GGA-PBEsol run on HfPtSe2Te2, sheet (remark: doubtful) finished: electron affinity = 4.64 eV
r²SCAN run on AgMg2GaSe4 [Pmn21, orthorhombic], +3.6% biaxial strain in the (010) plane finished: lattice constant a = 8.760 Å, lattice constant b = 6.840 Å, lattice constant c = 7.065 Å, density = 4.253 g/cm³, mean distance to the nearest neighbour = 2.503 Å, shortest distance from Mg to its first shell of neighbours = 2.583 Å
GGA-PBE run on Mn2CoNi [Pmmm, orthorhombic], -1.2% biaxial strain in the (010) plane (remark: doubtful: the average over energy may be far from the value at the Fermi level itself, and can even change the other way) finished: density of states within about 0.4 eV of the Fermi level = 1.297 states/eV per atom
PET-OMat-S (machine-learned potential) run on BaCa2As2 [P-3m1, trigonal] finished: volume = 33.5 Å³ per atom
GGA-PBEsol run on Mg2Mn3AlS8 [R-3m] finished: density = 3.371 g/cm³, mean distance to the nearest neighbour = 2.346 Å, lattice constant a = 6.964 Å, lattice constant c = 17.48 Å, mean distance from the S site to its 4 nearest neighbours = 2.362 Å
LDA run on CuZn [P4/mmm, tetragonal] finished: formation energy = -0.11 eV per atom [experiment: CuZn (β′, Pm-3m): formation enthalpy = -23.45 kJ/mol (298 K)]
GGA-PBEsol run on BaTi2HfO6 [P4/mmm, tetragonal], at 8 GPa finished: volume = 11.2 Å³ per atom
r²SCAN+rVV10 run on ordered Sn0.5Ge0.25Si0.25 [P21/m, monoclinic] finished: theoretical smallest direct gap = 0.200 eV